Calculated properties

We ran ωB97X-D3(BJ) on the transition state of the gas-phase oxidative addition Ir(acac)(cod) + NH3 → IrH(acac)(NH2)(cod) (singlet path; acac: acetylacetonate, cod: 1,5-cyclooctadiene) and found that its imaginary frequency ν‡ (absolute value) is 1201 1/cm and its Hirshfeld partial charge summed over the first reactant's atoms is 0.05 e.
When Ce-doped polar orthorhombic HfO2 (Pca2₁) with Ce on 6.25% of cation sites ((111) film at +3% biaxial strain, one quasi-random Hf30Ce2O64 cell, uniform polarization reversal with oxygen crossing the cation planes, through Pbcm) is calculated with r2SCAN+rVV10, the anion switching displacement relative to the cations (mean) is 0.807 Å and the average effective charge carried by an anion during switching is -2.05 e.
We ran r2SCAN ΔSCF on r2SCAN+rVV10 geometries on a C atom (in CH3O3S; bonded to 3 H and S) of reacted MeSO3H (split into CH3O3S (on Zr) and H (on O)) on hydroxylated monoclinic ZrO2(-111), with 4.5 bridging OH per nm² (coverage 0.75 per nm²) (remark: not checked against measurements; other products may be lower) and found that its chemical shift ΔE_b of the C 1s core level relative to C with 3 H and one S as bonded neighbours in an isolated CH3SO3H molecule is -1.01 eV, its initial-state part of the C 1s shift (relative to C bonded to 3 H and S in gaseous MeSO3H) is 0.12 eV and its final-state (screening) part of the C 1s shift (relative to C bonded to 3 H and S in gaseous MeSO3H) is -1.13 eV.
We ran harmonic transition-state theory on r2SCAN+rVV10//rev-vdW-DF2 on the reaction SiHCl2* → SiCl2* + H* on Mo/Si-terminated tetragonal MoSi2(110) (remark: the same calculation in rev-vdW-DF2 missed its lab check on barriers) and found that its decadic logarithm of the forward rate coefficient in s⁻¹ at 200 °C is 11.5, its decadic logarithm of the forward rate coefficient in s⁻¹ at 300 °C is 11.9, its decadic logarithm of the forward rate coefficient in s⁻¹ at 400 °C is 12.2 and its 300 °C reverse rate constant per site at unit coverages, log10(k/s⁻¹) is 12.1.
We ran PBEsol ΔSCF on r2SCAN+rVV10 geometries on a surface Ga atom (bonded to 3 O, and to Cl of the adsorbate; 1.1 Å below the adsorbate-free surface's top heavy atom) beside reacted MoO2Cl2 (split into ClMoO2 (on O) and Cl (on Ga)) on OH-terminated amorphous InGaZnO4 (6.9 OH nm⁻²) (coverage 0.86 per nm²) (remark: its lab check passed, but had no case like this; one small patch, and a learned potential made the glass; the surface is metastable, as it has a lower form; other products may be lower) and found that its gallium 2p3/2 core-electron binding energy shift (ΔCEBE) from the same level in the substrate is 0.78 eV.
We ran r2SCAN ΔSCF on r2SCAN+rVV10 geometries on a Pt atom (in C2H6Pt; bonded to 2 C, and to 2 Si of the surface) of reacted Pt(MeCp)Me3 (split into C8H13Pt (on Si) and CH3 (on Si)) on clean Si(100)-p(2×2) with buckled dimers (coverage 0.85 per nm²) (remark: not checked against measurements; other products may be lower; less sure for a transition metal in a compound) and found that its core-level Pt 4f7/2 binding-energy shift (relative to Pt bonded to 8 C in gaseous Pt(MeCp)Me3) is -1.17 eV, its initial-state part of the Pt 4f7/2 shift (relative to Pt bonded to 8 C in gaseous Pt(MeCp)Me3) is 0.93 eV and its final-state (screening) part of the Pt 4f7/2 shift (relative to Pt bonded to 8 C in gaseous Pt(MeCp)Me3) is -2.10 eV.
We ran DFT-PBEsol on interstitial Ni in HfO2 in Pca21 (in the lowest form on its migration path) (remark: not checked against measurements) and found that its relaxation volume in charge state 0 is 7.6 Å^3.
We ran HSE06 on r2SCAN geometries on an O atom (bonded to 3 Ga; 3.52 Å from the defect) at interstitial H (charge -1; as a hydroxyl; nearest metals Ga at 2.3 Å, In at 2.5 Å, In at 2.7 Å, In at 2.9 Å and Zn at 3.2 Å) in amorphous indium gallium zinc oxide with an atomic ratio of In:Ga:Zn = 2:2:1 (remark: such values missed their lab check; a learned potential made the glass; metals trap two of the electrons, and in HSE06 such forms are almost never as stable as charge +1) and found that its nuclear quadrupole coupling constant C_Q of ¹⁷O is 5.93 MHz.
When the splitting of surface-bound BCl into adsorbed boron and chlorine atoms on Mo(321) is calculated with harmonic transition-state theory on optB88-vdW//rev-vdW-DF2 (remark: the same calculation in rev-vdW-DF2 missed its lab check on barriers), the decadic logarithm of the forward rate coefficient in s⁻¹ at 200 °C is 12.2, the decadic logarithm of the forward rate coefficient in s⁻¹ at 300 °C is 12.3, the decadic logarithm of the forward rate coefficient in s⁻¹ at 400 °C is 12.3 and the 300 °C reverse rate constant per site at unit coverages, log10(k/s⁻¹) is 5.4.
When the second transition state in the aqueous cleavage of the Ge-Cl bond of Ge(OH)3-Cl by water (3 further explicit waters, in pure water, associative path; at this point: H transfer) is calculated with ωB97M-V/SMD//B3LYP-D4, the Ge(central)–Cl(leaving) Wiberg index is 0.56, the charge of the central Ge in Knizia's intrinsic atomic orbital scheme is 1.63 e and the IAO-derived partial atomic charge on the Cl being displaced is -0.54 e.
When a native C interstitial in 4H-SiC (4H polytype, charge -1, Cs symmetry, local vibrational mode: the 3rd highest of 4, mostly of atoms other than the defect's C) is calculated with DFT-r2SCAN, the harmonic vibrational wavenumber is 1027 1/cm and the harmonic frequency with one ¹²C atom 1.43 Å from the defect's C replaced by ¹³C is 1000 1/cm.
We ran rev-vdW-DF2 on the reaction Ir(CH3NC(CH3)NCH2)(CO)2* → Ir(CO)2* + CH3NC(CH3)NCH2* on Al/Ir-terminated IrAl(110) (remark: this method puts whole depositions too far uphill) and found that its energy change of the surface reaction, each species adsorbed on its own is -0.66 eV.
We ran LAK on r2SCAN geometries on a Ga atom (bonded to 4 O; 3.53 Å from the defect) at interstitial H (charge -1; as H on metal; nearest metals In at 1.8 Å, In at 2.0 Å, Ga at 3.3 Å, Ga at 3.4 Å and Ga at 3.5 Å) in amorphous In-Ga oxide (In:Ga = 3:1) (remark: such values missed their lab check; a learned potential made the glass; usually not the lowest form at this charge; includes a lasting rearrangement of the glass) and found that its ⁷¹Ga NMR quadrupolar coupling parameter C_Q is 18.7 MHz.
We ran DFT-r2SCAN on In2O3 (Ia-3) with Ge on 6.25% of the In sites (1.9×10²¹ cm⁻³) (periodic array of neutral dopants, site beside 6 O, at the undoped r2SCAN lattice, site symmetry -3, no spin-orbit coupling) (remark: not checked against measurements; another form is close in energy, and other methods may prefer it) and found that its valence-band shift ΔE_v relative to the undoped crystal, aligned at the host cores is -0.041 eV, its remaining spectral weight at the top of the valence band is 89 %, its Ge character of the VBM is 0.2 %, its CBM shift upon doping, with host-core alignment is -0.197 eV, its Bloch character retained by the conduction band edge is 96 % and its fraction of the conduction band edge state on germanium is 3.9 %.
We ran HSE06-D3(BJ)//r2SCAN+rVV10 on the reaction GaCl3(g) + NH2* → NH(GaCl2)* + HCl(g) (exchange with a surface group; the two bonds swap partners) at a surface Ga atom on H-passivated GaN(0001), except at the reaction site (H on three top atoms in four, a neighbouring Ga bears H, 1.05 nm² cell) (remark: not checked against measurements; the surface rearranged as it relaxed) and found that its precursor-state adsorption energy before reaction (negative = bound) is -2.65 eV, its reaction energy from separated reactants to separated products is -0.55 eV, its reaction energy excluding product desorption (separated reactants to adsorbed products) is -0.93 eV and its energy cost of desorbing the gaseous product from the surface is 0.38 eV.
We ran PBEsol ΔSCF on r2SCAN+rVV10 geometries on a surface Co atom (bonded to 9 Co, and to C and O of the adsorbate; level with the adsorbate-free surface's top heavy atom; one of 3 alike) beside intact adsorbed Mo(CO)6 on pristine Co(0001) (coverage 1.19 per nm²) (remark: its lab check passed, but had no case like this; at best metastable, as a reacted form is lower; about the mean of a spin-split line) and found that its cobalt 2p3/2 core-electron binding energy shift (ΔCEBE) from the same level in the substrate is -0.08 eV.